First-principles data

With r2SCAN+rVV10, we obtain for orthorhombic Te₂SO₇ (space group Pmn2₁) an electron mass within layers of 0.66 m_e, an electron density of states mass of 1.7 m_e, an effective density of conduction states at 300 K of 5.6e+19 per cm³, a distance to the next conduction band of 0.04 eV, a hole mass of 2.5 m_e and a hole mass within layers of 1.9 m_e.

Calculations on orthorhombic Pd₂Te₃ (palladium telluride) (space group Cmcm) with r2SCAN+rVV10 yield an electron mass within layers of 0.59 m_e, an electron density of states mass of 0.49 m_e, an effective density of conduction states at 300 K of 8.5e+18 per cm³, a distance to the next conduction band of 1.18 eV, a hole mass of 0.85 m_e and a hole mass within layers of 0.81 m_e.

Calculations on AgAmBr6 (space group C2/m) with r2SCAN+rVV10 yield an electron mass within layers of 6.6 m_e, an electron density of states mass of 8.9 m_e, an effective density of conduction states at 300 K of 6.6e+20 per cm³, a distance to the next conduction band of its spin of 0.00 eV, a hole mass of 2.7 m_e and a hole mass within layers of 1.9 m_e.

With r2SCAN+rVV10, we obtain for monoclinic C₁₀H₈CuN₁₀ (space group P2₁/c) an electron mass within layers of 17 m_e, an electron density of states mass of 12 m_e, an effective density of conduction states at 300 K of 1e+21 per cm³, a distance to the next conduction band of its spin of 0.00 eV, a distance to the conduction bottom of the other spin of 2.93 eV and a hole mass of 6.8 m_e.